DFT results

In6Te2SeS12 [I4/m]
functional: LDA
remark: doubtful: it includes the strain energy of another functional's geometry
ΔH_mix relative to In2TeS4 (I4/m) and In2SeS4 (I4/m): 1.699 meV atom⁻¹